gaseous ZrF4(PH3), name: tetrafluoro(phosphine)zirconium by PBE0-D3(BJ)//ωB97X-D3(BJ) (remark: not checked against measurements) => vertical IP 11.41 eV, adiabatic ionization energy (cation is a weakly bound complex of fragments) 9.59 eV, AEA 0.43 eV, vertical detachment energy (VDE) of the anion 1.38 eV
hexacoordinate site on the (01-12) face of GaF3, reaction Ga(CH3)* + F* + CH4(g) → Ga(CH3)2* + HF(g) at a top Ga atom (originally bonded to 6 F), periodic surface cell, 2.01 nm² in area by HSE06-D3(BJ)//r²SCAN+rVV10 (remark: not checked against measurements; a state may be metastable) => ligand uptake energy (negative = exothermic) 1.64 eV
elemental silicon-I, Cu_i-Zn_Si complex, minimum-energy configuration at every charge state by HSE06 hybrid DFT (remark: the spin is unsure) => (+/0) charge transition level above the VBM 0.07 eV, dε(+1/0)/dP, referenced to the VBM -5 meV/GPa, pressure coefficient of the energy separation from the (+1/0) level up to the CBM -13 meV/GPa
non-defect Zn-O bond near the interface of a-InGa3Zn2O8 covered by a-Al2O3, 1.6 Å into the amorphous InGa3Zn2O8 from interface 1, total charge 0, reaction: Zn-O + H2O → Zn-OH + H-O by r²SCAN + harmonic transition-state theory (remark: one path at one site in one model; the bonds that change differ from those named; only H's modes are counted; no tunnelling; not checked against measurements) => k_f,H/k_f,D at 125 °C 2.7, k_f,H/k_f,D at 400 °C 1.9, k_H/k_D for the reverse reaction at 125 °C 3.6, k_H/k_D for the reverse reaction at 400 °C 2.3